Q: What does ωB97M-V//ωB97X-D3(BJ) give for gaseous NiI(NH2) (name: amidoiodonickel) (remark: the singlet is spin-contaminated, so the true gap is probably about twice this)?
A: The singlet–triplet splitting ΔE$_{ST}$ (singlet minus triplet, no ZPE) is 0.52 eV.

Task: estimate the r2SCAN result for a nearest-neighbor $\mathrm{Si_{In}}$–$\mathrm{N_{O}}$ pair in cubic In$_2$O$_3$ (charge 0, C1 symmetry, local vibrational mode: the 7th highest of 7 found about its light atoms, mostly of atoms other than the defect's N and Si, in a phonon gap) (remark: its lab check passed, but had no case like this; the structure may be metastable in r2SCAN; may lie within the host's longitudinal optical band).
Answer: vibrational frequency in the harmonic approximation 266 cm-1

Q: What does HSE06 (relaxed in HSE06) give for O_i in a-In-Zn-O (In:Zn = 5:1) (site that forms a peroxide in charge state 0, with one O bonded to In at 2.26 and 2.33 Å and the other to Zn at 2.06 Å and In at 2.29 and 2.36 Å) (remark: a learned potential made the glass; not checked against measurements, and a related check on crystals missed; one site in one model)?
A: The (0/−1) defect level below the bottom of the conduction band is 0.12 eV, the (−1/−2) defect level below the bottom of the conduction band is 0.78 eV, the (0/−2) defect level above the top of the valence band is 1.39 eV, the acceptor ionization energy (0/−1) is 1.72 eV and the (−1/−2) defect level above the top of the valence band is 1.05 eV.

Task: estimate the PBEsol on HSE06 geometries result for an O vacancy (charge +2; 3.3 Å into the amorphous SiO2 from the interface; nearest its centre are Si at 2.2 Å, O at 2.3 Å and O at 2.7 Å) in a stack of layer of (100)-oriented o-Hf$_{0.5}$Zr$_{0.5}$O$_2$ with an amorphous SiO$_2$ underlayer (remark: atoms' shifts narrowly missed their lab check; one small model of the interface; the alloy is an ordered stand-in).
Answer: defect-induced O 1s core-level binding energy shift (initial-state approximation, single atom at 3.6 Å from the defect centre, higher-valued of 2 groups there) 1.03 eV, initial-state Si 2p BE with the defect minus that without it, for one atom 3.6 Å from the defect center 0.98 eV, initial-state Si 2p BE with the defect minus that without it, for one atom 3.7 Å from the defect center 0.76 eV, initial-state O 1s BE with the defect minus that without it, for one atom 3.7 Å from the defect center 1.16 eV and initial-state Si 2p BE with the defect minus that without it, for one atom 3.8 Å from the defect center 1.48 eV

Q: What does r2SCAN+rVV10 give for single Li atom on freestanding pristine monolayer 1T-ZrS$_2$ (at the saddle point for penetration through the sheet) (remark: the spin state depends on the k-mesh)?
A: The Hirshfeld magnetic moment of Li is 0.00 μB and the spin moment of the whole cell (N↑ − N↓) is 1 μB.

Q: What does r2SCAN+rVV10//rev-vdW-DF2 give for the formation of EtCp_ads and H_ads from EtCpH_ads on the Mo(110) slab (EtCpH: 1-ethylcyclopentadiene) (remark: the same calculation in rev-vdW-DF2 missed its lab check)?
A: The forward activation barrier from the adsorbed reactant is 0.27 eV and the E$_a$,app (from the gas-phase reactant) is -2.62 eV.

Task: estimate the CCSD(T)//ωB97X-D3(BJ) result for the gas-phase ion-pair formation e⁻ + VO(OMe)2 → VO(OMe)⁻ + OCH3⁺ (rearranged) + e⁻ (remark: not checked against measurements; some of this molecule's thresholds have a large triples correction).
Answer: thermochemical threshold at 0 K 10.47 eV

Q: What does r2SCAN+rVV10 give for HNEt2 adsorbed on bare monoclinic ZrO2(-111) (coverage 0.75 per nm², intact)?
A: The shortest N-Zr bond length between adsorbate and surface is 2.40 angstrom, the largest adsorption-induced change in C-N bond length is 0.031 angstrom and the largest adsorption-induced change in C-H bond length is -0.014 angstrom.

Q: What does CCSD(T)//ωB97X-D3(BJ) give for dissociative electron attachment to gas-phase Si(O)HBr yielding SiHBr⁻ + O (remark: not checked against measurements)?
A: The thermochemical threshold at 0 K is 4.69 eV.

Q: What does r2SCAN with semicore states give for an O atom (bonded to 1 Ga and 3 Zn at 1.87 to 2.11 Å) in amorphous gallium-zinc oxide (1:2 Ga:Zn) (quenched sample no. 2, free of defects) (remark: such values missed their lab check; a learned potential made the glass)?
A: The ¹⁷O quadrupolar coupling constant C_Q is -2.31 MHz.

Q: What does r2SCAN+rVV10 give for monolayer PtS2 on a polar monolayer of CuInP2S6 (√3×√3 on 1×1 cells, rotated by 30°, the polar layer strained to fit, the polar layer's dipole towards PtS2, which lies on its side with the Cu) (remark: not checked against measurements)?
A: The valence band maximum relative to the vacuum above (at Γ in the supercell's folded zone) is -6.189 eV, the fraction of the VBM probability density in layer 1 from the bottom is 99 %, the fraction of the VBM probability density in layer 2 from the bottom is 1 %, the conduction band minimum relative to the vacuum above (at 0.67 of the way from Γ to K in the supercell's folded zone) is -4.623 eV, the CBM weight on layer 1 from the bottom is 4 % and the CBM weight on layer 2 from the bottom is 96 %.

Q: What does harmonic transition-state theory on RPBE//rev-vdW-DF2 give for the reaction O2* → 2 O* on Rh(111) precovered with 1.3 acac per nm² (1.57 nm² cell, acac: acetylacetonate) (remark: any barrier to entering the layer is left out)?
A: The log10 of the reactive sticking coefficient at 300 °C, neglecting site blocking by the layer is 0.0.

Task: estimate the r2SCAN result for a Zn atom (bonded to 4 O and 1 H; to 4 O without the defect; 2.22 Å from the defect) at an O vacancy holding one H (charge -1; as H on metal; the missing O was bonded to 2 Ga and 2 Zn; nearest metals Ga at 1.3 Å, Zn at 1.8 Å, Zn at 2.0 Å, Zn at 3.1 Å and Ga at 3.6 Å) in amorphous In-Ga-Zn-O (In:Ga:Zn = 1:3:6) (remark: such values missed their lab check; a learned potential made the glass; metals trap two of the electrons, and in HSE06 such forms are almost never as stable as charge +1; includes a lasting rearrangement of the glass).
Answer: C_Q(⁶⁷Zn) 21.6 MHz and electric field gradient asymmetry parameter 0.72

Task: estimate the ωB97M-V//ωB97X-D3(BJ) result for the gas-phase dissociation BCl2(NEtMe)⁻ → BCl2⁻ + NEtMe (remark: not checked against measurements; the ion is at best metastable; a dipole-bound anion wouldn't show in this basis).
Answer: fragmentation energy at 0 K 3.22 eV

Task: estimate the PBE0-D3(BJ)//ωB97X-D3(BJ) result for the gas-phase dissociative ionization e⁻ + SiMe(SH) → SiMe⁺ + SH + 2 e⁻ (remark: not checked against measurements).
Answer: thermochemical threshold at 0 K 10.87 eV

Task: estimate the HSE06 on r2SCAN+rVV10 geometries result for rock salt AlN with Be on 16.7% of the cation sites and Hf on 16.7% of the cation sites (stress-free, one quasi-random Al32Be8Hf8N48 cell) (remark: not checked against measurements).
Answer: E$_{VBM}$ − E$_{VBM}$(wurtzite), aligned at the anions 0.24 eV and conduction band edge position relative to the wurtzite conduction band edge, aligned at the anions -0.28 eV

Q: What does HSE06 give for a nearest-neighbor $\mathrm{O_{i}}$–$\mathrm{Ga_{Zn}}$ pair in ZnGaInO$_4$ in P2/m (Ga and Zn ordered in rows, charge 0, spin 1/2, about C1 symmetry, nucleus: Ga with 5 O at 1.88 to 1.92 Å, part of the defect, 1.88 Å from the atom with the most spin) (remark: this charge is never the stable one; the isotropic part lacks core polarization)?
A: The A$_{iso}$(⁶⁹Ga) is -106 MHz and the anisotropic part (A∥ − a$_{iso}$)/2 of the ⁶⁹Ga hyperfine interaction is 2.33 MHz.

Task: estimate the harmonic transition-state theory on RPBE//rev-vdW-DF2 result for CH$_3$OH* dissociation to CH$_3$O* and H* on the Mo/N termination of β-Mo$_2$N(001).
Answer: log10 k$_f$(200 °C) in s⁻¹ 7.3, log10 k$_f$(300 °C) in s⁻¹ 8.2, log10 k$_f$(400 °C) in s⁻¹ 8.9, log10 of the reverse reaction rate per site in s⁻¹ at unit coverages and 300 °C 1.7 and log10 of the reactive sticking coefficient at 300 °C -5.6

Q: What does HSE06 ΔSCF on r2SCAN geometries give for a nearest-neighbor $\mathrm{V_{Sc}}$–$\mathrm{V_{O}}$ pair in C-type Sc$_2$O$_3$ (charge -1, on the Sc site with 6 O at 2.08 to 2.16 Å, atom: Sc with 5 O at 1.97 to 2.13 Å, 2.3 Å from the defect) (remark: such values missed their lab check, which had only other elements)?
A: The scandium 2p core-electron binding energy minus its value at the same site in the defect-free lattice is -0.39 eV and the Sc 2p core-level shift with respect to the site-averaged pristine bulk value is -0.42 eV.

Task: estimate the r2SCAN result for the $\mathrm{Rh_{i}}$ defect in monoclinic HfO$_2$ in P2$_1$/c (net spin moment: 1 μB for charge +4, 0 μB for charge +3) (remark: an unsure charge correction; one charge would lose its carrier to a band; from an extrapolated curve; such values missed their lab check).
Answer: energy released on relaxing charge state +4 from the equilibrium geometry of charge state +3 to its own 0.60 eV and Huang–Rhys factor S for relaxation in charge state +4 from the geometry of charge state +3 13

Q: What does PBE0-D3(BJ)//ωB97X-D3(BJ) give for gaseous RhBr4 (name: rhodium tetrabromide) (remark: not checked against measurements)?
A: The vertical ionization potential is 9.38 eV, the first adiabatic ionization energy is 9.10 eV and the E(neutral) − E(anion) with both at the neutral equilibrium geometry is 3.80 eV.

Q: What does ωB97M-V//PBE0-D3(BJ) give for the gas-phase reaction AlH2(NHMe) → AlH + MeNH2 (remark: not checked against measurements)?
A: The ΔH$_{rxn}$ at 298 K is 210.0 kJ mol⁻¹, the G(products) − G(reactants) at 298 K and 1 bar is 169 kJ mol⁻¹, the G(products) − G(reactants) at 500 K and 1 bar is 142 kJ mol⁻¹ and the G(products) − G(reactants) at 700 K and 1 bar is 116 kJ mol⁻¹.

Q: What does PBEsol give for vacancy-compensated Ni-doped HfO$_2$ (monoclinic, P21/c) with 9.38% Ni on cation sites and 4.69% vacancies on O sites (stress-free, Hf$_{29}$Ni$_3$O$_{61}$ SQS supercell, one configuration) (remark: not checked against measurements)?
A: The shortest axis of the pseudocubic unit cell is 5.106 angstrom, the intermediate-length cell edge in the pseudocubic setting is 5.135 angstrom and the longest pseudocubic lattice parameter is 5.278 angstrom.

Q: What does r2SCAN+rVV10 give for brookite-phase TiO$_2$ with 1 zinc substituted for titanium and 1 oxygen vacancy for every 16 formula units (most stable configuration found, fully relaxed cell, P1 symmetry) (remark: not checked against measurements; the brookite cell's phonons weren't tested)?
A: The average Ti bond length is 1.934 angstrom, the effective number of neighbours coordinating titanium is 5.6, the average Zn bond length is 2.005 angstrom and the effective number of neighbours coordinating zinc is 5.